Calculated properties

LDA predicts that ZrSnO4 (C2) (+1% isotropic strain within the (001) plane) has an average electron effective mass of 0.74 mₑ.

PBEsol gives Hf2ZrTiO8 (Cm) an average electron effective mass of 1.01 mₑ.

PW91 gives Cd4PTe2Br (Pmm2) (uniaxial [100] strain of +2.4%) an average electron effective mass of 0.07 mₑ.

PBEsol predicts that HgBe3S2Se2 (Pmm2) (+2% biaxial strain in the (010) plane) has an average electron effective mass of 0.24 mₑ.

PBE+D3(BJ) predicts that 2H-WSe2 (P63/mmc) has an average electron effective mass of 0.45 mₑ.

PBE gives 4H diamond (C) an average electron effective mass of 0.52 mₑ. As measured, C (diamond, Fd-3m) has an electron mass of 0.386 m_e (single crystal, conductivity, time-resolved cyclotron resonance).

r2SCAN predicts that sillimanite (Al2SiO5) (Pnma) (+0.8% isotropic strain within the (100) plane) has an average electron effective mass of 0.42 mₑ.

PBE+D3(BJ)+U predicts that Mg7ZnSe6Te2 (Amm2) has an average electron effective mass of 0.19 mₑ.

PBE+D3(BJ) predicts that A-La2O3 (remark: doubtful) has an average electron effective mass of 1.54 mₑ.

PBEsol+D3(BJ) gives ordered Mg0.5Zn0.5O (R3m) (+1.2% isotropic strain within the (0001) plane) an average electron effective mass of 0.24 mₑ.

PBEsol predicts that Pb2AsVO6 (Amm2) (remark: doubtful) has an average electron effective mass of 2.15 mₑ.

PBEsol+D3(BJ) gives MgZn4O5 (R3m) (+1% biaxial strain in the (0001) plane) an average electron effective mass of 0.17 mₑ.

RPBE predicts that Pb2HfTiO6 (Pmm2) (remark: doubtful) has an average electron effective mass of 1.17 mₑ.

PBEsol predicts that NaLiNb2O6 (R3) has an average electron effective mass of 1.60 mₑ.

PBEsol predicts that H2TeO3 (P1) (at 5 GPa) (remark: doubtful) has an average electron effective mass of 0.72 mₑ.

PBEsol+D3 predicts that CdZn3S2Se2 (Cmm2) (+2.4% biaxial strain in the (100) plane) has an average electron effective mass of 0.12 mₑ.